Computed values

Crystal & Space group & Case & Method & Remark & Result \\
\hline
Co$_5$PtS$_8$ & F-43m, cubic & (111)-oriented surface, Pt-terminated, with 3 S beneath and, on the other side, Co-terminated, with Co and 3 S beneath & r2SCAN meta-GGA & - & averaged surface energy E$_{surf}$ 1.08 J/m2; mean tensile surface stress τ (in-plane average) -0.8 N/m \\
CrSe$_6$Ta$_2$ & C2/m, monoclinic & (10-1)-oriented surface, terminated by a half-occupied layer of Se, with Se, Ta, a half-occupied layer of Se and Cr beneath & r2SCAN+rVV10 & - & site-projected magnetic moment of the outermost Cr atoms 2.73 μB \\
rhombohedral Sb$_2$Te$_3$ & - & $\mathrm{Cr_{i}}$ defect & HSE06 hybrid DFT & further charges may be stable & (+2/+1) level relative to the valence band maximum 0.19 eV; (+2/+1) level's depth below the conduction band minimum 0.26 eV \\
c-AsB & - & $\mathrm{H_{i}}$-$\mathrm{Va_{As}}$ pair & r2SCAN meta-GGA & v_As–H_i(-1) can rearrange into a lower defect; v_As–H_i can rearrange into a lower defect; v_As(0) can rearrange into a lower defect & binding energy of the complex for ($\mathrm{Va_{As}}$-$\mathrm{H_{i}}$)[−1] formed from $\mathrm{Va_{As}}$[0] + $\mathrm{H_{i}}$[−1] (energy released on pairing) 3.80 eV \\
α-quartz SiO2 & P3221 & Mg on Si's site next to interstitial Cu & r2SCAN meta-GGA & Mg_Si–Cu_i(0) can rearrange into a lower defect; Mg_Si–Cu_i can rearrange into a lower defect & binding energy of the complex for ($\mathrm{Mg_{Si}}$-$\mathrm{Cu_{i}}$)[0] formed from $\mathrm{Mg_{Si}}$[−1] + $\mathrm{Cu_{i}}$[+1] (energy released on pairing) 3.56 eV \\
As$_4$HgIn$_4$Se & R3m, rhombohedral & $\mathrm{Va_{Hg}}$ defect & r2SCAN+rVV10 with HSE06 band edges & - & acceptor ionization energy (0/−1) 0.03 eV; (0/−1) level's depth below the conduction band minimum 0.27 eV; (−1/−2) level relative to the valence band maximum 0.12 eV; (−1/−2) level's depth below the conduction band minimum 0.18 eV \\
ClNdO & P4/nmm, tetragonal & $\mathrm{N_{O}}$ defect & DD-RSH-CAM & further charges may be stable; 4f levels left out & (+3/+2) level relative to the valence band maximum 1.67 eV; (+3/+2) level's depth below the conduction band minimum 5.57 eV; (+2/−1) level relative to the valence band maximum 2.86 eV; (+2/−1) level's depth below the conduction band minimum 4.38 eV \\
Ca5(BO3)3F & Cm & O on F's site, in the growth that favours it most & r2SCAN with HSE06 band edges & further charges may be stable & formation energy with the Fermi level at midgap -0.37 eV \\